r2SCAN+U run on monoclinic Fe2O3 [Cm] finished: theoretical density = 4.78 g/cm³, energy relative to competing phases = 73 meV/atom [experimental value: Fe2O3 (hematite, R-3c): density = 5100 kg/m³]